amorphous SiO2 surface bearing 4.1 OH groups per nm², reaction O-H* + SiH2(NEt2)2 → O-SiH2(NEt2)* + HNEt2 (first ligand exchange), 1.45 nm² cell
functional: r2SCAN+rVV10
remark: not checked against measurements; one patch of a glass that a learned potential made
reactant adsorption energy (negative if bound): -1.19 eV
ΔE_rxn from the separated reactants to the separated products: -1.17 eV
E_rxn at the most stable site found (separated products vs. separated reactants): -1.38 eV

Si(100)-(2×1), with one H on each dimer atom, etch step (*Ge)(*Si)(*SiH)SiH + H2O2(g) → (*Ge)(*SiH)SiH(OH) + *Si(OH) (H2O2 breaking the Si-Si back bond; Ge in place of one of the site's Si neighbours), 1.18 nm² cell
functional: ωB97M-V//r2SCAN+rVV10
remark: not checked against measurements
reactant adsorption energy before reaction (negative means binding): -0.30 eV
reaction energy referenced to the separated reactants: -4.30 eV